Q: What does PBEsol + Landauer transport give for Zn at the symmetric Σ9 (114)[1-10] tilt GB in W (bcc) (substitutional solute on the W site, 4.69 atoms nm⁻²) (remark: the same calculation in r2SCAN missed its lab check on pure metals' clean boundaries; may not be converged)?
A: The specific resistance added to the clean boundary's is 0.42 fΩ m², the specific resistance is 1.64 fΩ m², the mean electron reflection probability is 60.9 % and the Landauer conductance per area is 0.3715 ×10¹⁵ S/m².

Q: What does PBEsol give for random substitution of aluminum by cobalt in Al (space group Fm-3m) (2.9 per 100 host sites, ferromagnetic initial configuration)?
A: The density is 2.92 g/cm³ and the volume change from the perfect crystal with as many sites (uncertain by 0.5 points or more) is -2.0 %.

Q: What does r2SCAN on r2SCAN+rVV10 geometries give for an O atom (bonded to C and Ti, and to Cu of the surface; one of 3 alike) of intact adsorbed Ti(OiPr)4 on bare Cu(111) (coverage 0.67 per nm²)?
A: The Bader charge of O (ground state) is -1.16 e, the Bader charge of O (with the core hole, counting its charge) is -0.73 e and the adsorbate's gain of Bader electrons with the core hole (which overstates the charge transfer) is 0.51.

Q: What does RPBE at r2SCAN's lattice give for Mg substituting for Si in 4H-SiC (space group P6$_{3}$mc) (4H polytype, charge -1, nearly C3v symmetry, local vibrational mode: the 2nd highest of 4, mostly of atoms other than the defect's Mg, in a phonon gap) (remark: its lab check passed, but had no case like this)?
A: The harmonic wavenumber (96-site cell, one k-point) is 668 cm-1.

Task: estimate the optB88-vdW//rev-vdW-DF2 result for the reaction SiH3N(CH3)2* → SiH2N(CH3)2* + H* on Si-terminated Mo3Si(110) precovered with 3.7 PF3 per nm² (1.35 nm² cell) (remark: the same calculation in rev-vdW-DF2 missed its lab check on clean surfaces' barriers; the layer rearranges into a higher form than its reference, and a lower one may exist).
Answer: activation barrier from the adsorbed reactant 0.13 eV, energy of the transition state relative to the gas-phase reactant -1.20 eV and energy of the transition state less that on the clean surface, both relative to the gas 0.77 eV

Task: estimate the harmonic transition-state theory on rev-vdW-DF2 result for the reaction TiI4* → TiI3* + I* on Al-terminated γ-TiAl(110) precovered with 8.8 CH3 per nm² (1.37 nm² surface supercell) (remark: this method missed its lab check on clean surfaces' barriers; the surface itself rearranges; the layer rearranges into a lower form than its reference; the layer has a lower arrangement that the search missed; counts from the reactant's rearranged layer; the search may have missed a lower arrangement of the layer; may include a further rebuilding of the surface; the layer is metastable; may be too fast, as any rise to the separated fragments isn't counted; DFT didn't follow the whole path).
Answer: log10 of the forward rate constant in s⁻¹ (200 °C) 7.0, log10 of the forward rate constant in s⁻¹ (300 °C) 7.9 and log10 of the forward rate constant in s⁻¹ (400 °C) 8.5

Task: estimate the PBEsol result for α-In$_{2}$Se$_{3}$-type monolayer Al$_{2}$S$_{2}$Se (S-Al-Se-Al-S, bottom to top) (in a form with sixfold metals and the middle anion centred (AbCaB), on its own relaxed lattice) (remark: not checked against measurements).
Answer: energy relative to the polar form -95.53 meV per 5-atom cell

Q: What does r2SCAN+rVV10 give for a surface F atom (bonded to Al; 0.1 Å below the adsorbate-free surface's top heavy atom; one of 4 alike) beside intact adsorbed acetic acid on AlN(0001), with three F for every four top Al atoms (coverage 1.00 per nm²) (remark: the slab has an unscreened polarization field; a bond of the surface opens)?
A: The bond length F-Al is 1.66 Å.

Task: estimate the r2SCAN+rVV10 result for the reaction NH3(g) → NH2* + H* (dissociative adsorption; NH2 goes to the Ge atom and H to the Sn atom) at the two atoms of one dimer (bare Ge and bare Sn) on otherwise H-terminated Ge(001)-(2×1) (surface cell area 2.56 nm²).
Answer: zero-point correction to the activation barrier (from the adsorbed state) -0.22 eV, zero-point correction to the transition-state energy (relative to the separated reactants) -0.10 eV, zero-point correction to the adsorption energy before reaction 0.12 eV and zero-point correction to the reaction energy (from the separated reactants to the product) -0.07 eV

Q: What does r2SCAN+rVV10 give for polar orthorhombic (Pca21) ZrO2 with C on 1.56% of the anion sites and compensating vacancies on 1.56% of the O sites (stress-free, Zr32CO62 cell, single domain, axis 1 the long one and 3 along the polarization as counted from fluorite) (remark: not checked against measurements)?
A: The piezoelectric constant e33 is -1.20 C/m², the piezoelectric constant e31 is -1.28 C/m², the piezoelectric constant e32 is -1.60 C/m², the piezoelectric constant e15 is -0.13 C/m² and the piezoelectric constant e24 is 0.88 C/m².

Task: estimate the r2SCAN on HSE06 geometries result for W substituting for Hf next to La substituting for Hf in HfZrO$_{4}$ (space group Pc) (polar orthorhombic phase, Hf and Zr in alternate (001) planes, charge -1, spin 1, about C1 symmetry, nucleus: Hf with 7 O at 2.04 to 2.24 Å, 3.46 Å from the atom with the most spin) (remark: hardly checked against measurements for such a metal; the isotropic part lacks core polarization).
Answer: isotropic ¹⁷⁷Hf hyperfine coupling a 6.99 MHz and axial ¹⁷⁷Hf hyperfine coupling b (A∥ = a + 2b) 0.28 MHz

Task: estimate the HSE06 result for a vacant Zn site in ZnTe (space group F-43m) (most stable configuration of each charge state) (remark: not checked against measurements).
Answer: transition level above the valence band top at a hydrostatic volume change of -1.5% (-1/-2) 0.453 eV, transition level above the valence band top at a hydrostatic volume change of +1.5% (-1/-2) 0.462 eV, transition level above the valence band top at -2% biaxial strain in the (001) plane in the most favourable orientation (-1/-2) 0.449 eV, transition level above the valence band top at -1% strain under uniaxial stress along [110] in the most favourable orientation (-1/-2) 0.438 eV and transition level above the valence band top at +1% strain under uniaxial stress along [110] in the most favourable orientation (-1/-2) 0.448 eV

Q: What does r2SCAN ΔSCF give for a Ti atom (bonded to 6 N at 1.72 to 2.54 Å; bonded to the added N; 0.4 Å outside the electrode's outer plane against the amorphous SiO2) at N on O's site (2.1 Å into the amorphous SiO2 from the electrode's outer plane) in a stack of amorphous HfO$_{2}$/amorphous SiO$_{2}$ stack sandwiched between TiN(001) electrodes with 1.7 additional oxygen atoms/nm² (remark: atoms' shifts narrowly missed their lab check; one small model of the interface; the stack has a lower, rebuilt form)?
A: The core-level Ti 2p binding-energy shift (relative to the same atom without the defect) is -0.76 eV.

Task: estimate the ωB97M-V with measured sublimation enthalpies result for the reaction Ru(Me-amd)2(CO)2(g) + 17/2 O2(g) → Ru(s) + 6 CO2(g) + 4 HCN(g) + 7 H2O(g) (Me-amd: N,N'-dimethylacetamidinate) (remark: this method missed its lab check).
Answer: reaction enthalpy at 298 K -32.99 eV

Q: What does LDA on r2SCAN+rVV10 geometries give for an unsupported (0001) film of hexagonal (P-3m1) La$_{2}$O$_{3}$, 6 cation layers thick (indexed on a 3.9 × 3.9 × 6.1 Å cell, 2×2 cell, bare, doped with 1 Si for La and 1 N for O per 53 Å² cell, dopants in the outermost cation layer) (remark: not checked against measurements; includes a lasting rearrangement of the host)?
A: The solution energy (taking up α-cristobalite and NH3 and giving off hexagonal La2O3 and H2O) is 1.611 eV per Si and the change on doping in the vacuum-level step (face near the dopants minus far face) is -0.45 eV.

Task: estimate the r2SCAN ΔSCF on r2SCAN+rVV10 geometries result for an O atom (bonded to H and O, and to Hf of the surface; donating an H bond to O) of intact adsorbed H2O2 on bare monoclinic HfO2(-111) (coverage 0.76 per nm²) (remark: its lab check passed, but had no case like this; at best metastable, as a reacted form is lower; less sure, as electrons probably drifted into a level that the hole pulls down).
Answer: core-level O 1s binding energy (from the vacuum level of the adsorbate-free surface, calibrated to one measured line) 538.30 eV, core-level O 1s binding-energy shift (relative to the substrate's own line) 2.82 eV and final-state (screening) part of the O 1s shift (relative to the substrate's own line) 0.99 eV

Task: estimate the ωB97M-V//ωB97X-D3(BJ) result for the gas-phase protolysis SiHCl3 + CH3CH2OH → SiCl3OCH2CH3 + H2.
Answer: reaction enthalpy at 298 K -108.5 kJ/mol, Gibbs energy of reaction at 100 °C and 1 bar -90.9 kJ/mol, Gibbs energy of reaction at 200 °C and 1 bar -85.8 kJ/mol, Gibbs energy of reaction at 300 °C and 1 bar -80.9 kJ/mol and Gibbs energy of reaction at 400 °C and 1 bar -76.0 kJ/mol

Q: What does DLPNO-CCSD(T)/CBS//B3LYP-D4 plus ωB97M-V/SMD solvation with no outer waters and a literature proton hydration energy give for the loss of H⁺ from [Ta(HPO$_{4}$)(OH)$_{4}$(H$_{2}$O)]⁻ to give [TaO(HPO$_{4}$)(OH)$_{3}$(H$_{2}$O)]²⁻ in aqueous solution (ligand, in any protonation state: phosphate) (remark: the same calculation in ωB97M-V/SMD missed its lab check; the method's mean absolute error on like measurements is 4.4 log units)?
A: The pKa at 25 °C is 4.3.

Q: What does LAK on r2SCAN geometries give for an O atom (bonded to 3 Ga at 1.85 to 1.87 Å) in amorphous In-Ga mixed oxide with a molar In-to-Ga ratio of 2:1 (undefected host, quenched structure no. 5) (remark: such values missed their lab check; a learned potential made the glass)?
A: The quadrupole coupling C_Q of ¹⁷O is 4.79 MHz.

Q: What does PBEsol give for Ta substituting for Al at the Σ5 (310)[001] symmetric tilt grain boundary in CsCl-type RhAl (one solute atom per 0.84 nm²) (remark: not checked against measurements)?
A: The segregation energy from a substitutional site in bulk RhAl (negative if bound) (most stable site) is -0.99 eV.

Q: What does rev-vdW-DF2 with spin-orbit coupling give for an AbC AbC parallel bilayer of CdI$_{2}$-structured ZnCl$_{2}$ (atomic planes listed from the bottom, A/B/C for anions and a/b/c for cations) (remark: not checked against measurements)?
A: The theoretical band gap is 4.24 eV.

Q: What does r2SCAN give for bromine trapped by the molybdenum vacancy in MoN (space group Pnma) (Br adjacent to 5 Mo and 6 N, with off-site displacement of host N) (remark: not checked against measurements; the small cell strains the interstitial, raising its energy; the small cell strains the trapped impurity, raising its energy)?
A: The binding energy of interstitial Br to the vacancy (positive if they attract, without zero-point energy) is 2.46 eV and the binding energy of interstitial Br to the vacancy (positive if they attract, with zero-point energy) is 2.46 eV.

Task: estimate the r2SCAN result for the rearranged defect that replaces one Al with N in LiAl (space group Fd-3m).
Answer: relaxation volume (256-site supercell) 1.3 Å³ and distance from the defect atom to the nearest Al atom 1.84 Å

Q: What does HSE06 give for Al on Ge's site next to N on Ge's site in diamond-cubic Ge (space group Fd-3m) (in its lowest form at each charge)?
A: The lowest principal value of the elastic dipole (positive if it expands the crystal) (charge -2, Fermi level at the valence band top) is -15.1 eV, the middle principal value of the elastic dipole (positive if it expands the crystal) (charge -2, Fermi level at the valence band top) is -14.4 eV and the highest principal value of the elastic dipole (positive if it expands the crystal) (charge -2, Fermi level at the valence band top) is 4.4 eV.